DFT results

Within DFT-LDA, HgMgS2 (P63mc) is found to have an enthalpy of formation of -0.9 eV atom⁻¹.
Within PBE+D3(BJ), H₂Sb₂HfO₆ (P3̄m1) is found to have an enthalpy of formation of -1.4 eV atom⁻¹.
Ni₇Co₂Fe₂Mn (P4̄m2) was studied in GGA-PBEsol, where its enthalpy of formation equals -0.1 eV atom⁻¹.
Within GGA-PBE, Ti₂CsCP (P4mm) (remark: doubtful: it includes the strain energy of another functional's geometry) is found to have an enthalpy of formation of -0.4 eV atom⁻¹.
Within GGA-PBE, AlPdZrHf (F4̄3m) is found to have an enthalpy of formation of -0.2 eV atom⁻¹.
YTi₃N (Pm3̄m) was studied in GGA-PBE (remark: doubtful: it includes the strain energy of another functional's geometry), where its enthalpy of formation equals -0.5 eV atom⁻¹.
Within GGA-PBEsol, NbTaSe₅ (P2/m) is found to have an enthalpy of formation of -0.4 eV atom⁻¹.
AlInO₃ (Cm) was studied in MACE-MPA-0+D3(BJ) (machine-learned potential), where its enthalpy of formation equals -2.4 eV atom⁻¹.
Mn3Fe5 (Cmm2) was studied in MACE-MPA-0 (machine-learned potential), where its enthalpy of formation equals 0.0 eV atom⁻¹.
Within revPBE, Sn₃Ge₂C (P3m1) is found to have an enthalpy of formation of 0.4 eV atom⁻¹.
Within DFT-LDA, Al₅InN₅P (P3m1) (remark: doubtful: it includes the strain energy of another functional's geometry) is found to have an enthalpy of formation of -1.2 eV atom⁻¹.
Within MACE-MPA-0 (machine-learned potential), GeZrCSn (P3m1) (remark: doubtful: it includes the strain energy of another functional's geometry) is found to have an enthalpy of formation of 0.3 eV atom⁻¹.
Ga2AlN3 (R3) was studied in PBE+D3(BJ), where its enthalpy of formation equals -1.0 eV atom⁻¹.
Within GGA-PBE, Co2Ge (Pnma) (remark: doubtful) is found to have an enthalpy of formation of -0.1 eV atom⁻¹.
Within r²SCAN, Sb₃AlN₃As (P3m1) (remark: doubtful: it includes the strain energy of another functional's geometry) is found to have an enthalpy of formation of 0.1 eV atom⁻¹.
Within PBE+U, MoVCo₂O₈ (C2/m) is found to have an enthalpy of formation of -1.7 eV atom⁻¹.
KNaCl₂ (P4/mmm) was studied in r²SCAN, where its enthalpy of formation equals -2.1 eV atom⁻¹.
Within GGA-PBE, Ni₃Al₂P (R3̄m) is found to have an enthalpy of formation of -0.5 eV atom⁻¹.
Within GGA-PBEsol, NiMnSb₆ (C2/m) is found to have an enthalpy of formation of -0.1 eV atom⁻¹.
ilmenite-type ZnSiO₃ was studied in GGA-PBEsol, where its enthalpy of formation equals -2.3 eV atom⁻¹. Experimentally, ZnSiO3 (phase not stated) has a formation enthalpy of -306.95 kcal/mol (298 K).
Within SCAN, B2 PdAl is found to have an enthalpy of formation of -1.0 eV atom⁻¹. When PdAl (phase not stated) is measured, the formation enthalpy is -39 kcal/mol, or -0.846 eV/atom (298 K).
TaFeP₂ (Pnma) was studied in GGA-PBE, where its enthalpy of formation equals -0.7 eV atom⁻¹.
Within r²SCAN, NbP (P6₃/mmc) (starting from the NiAs-type structure) (remark: doubtful: it includes the strain energy of another functional's geometry) is found to have an enthalpy of formation of -1.0 eV atom⁻¹.
NbY (Cm) was studied in PET-OMat-S (machine-learned potential), where its enthalpy of formation equals 0.3 eV atom⁻¹.
cubic NbN was studied in GGA-PBE, where its enthalpy of formation equals -1.0 eV atom⁻¹. Experiment gives NbN (phase not stated) a formation enthalpy of -56.2 kcal/mol (298 K).
Within MACE-MPA-0 (machine-learned potential), CuAgSr₄O₈ (C2/m) is found to have an enthalpy of formation of -1.8 eV atom⁻¹.
Within GGA-PBE, Cr₂Ti₂ZrN₅ (R3m) is found to have an enthalpy of formation of -1.2 eV atom⁻¹.
Within GGA-PBEsol, Fe₄SeTe₃ (P6̄m2) is found to have an enthalpy of formation of 0.0 eV atom⁻¹.
gamma-Ge3N4 (Fd-3m) was studied in r²SCAN (remark: doubtful: it includes the strain energy of another functional's geometry), where its enthalpy of formation equals -0.1 eV atom⁻¹. As measured, Ge3N4 (phase not stated) has a formation enthalpy of -15.1 kcal/mol (298 K).
GaAl₃PAs₃ (Pmm2) was studied in GGA-PBEsol, where its enthalpy of formation equals -0.4 eV atom⁻¹.
Within MACE-MPA-0 (machine-learned potential), Sn₃ZnO₄ (P4mm) (remark: doubtful: it includes the strain energy of another functional's geometry) is found to have an enthalpy of formation of -1.3 eV atom⁻¹.
Within GGA-PBE, B2 RhFe (Pm-3m) is found to have an enthalpy of formation of 0.0 eV atom⁻¹.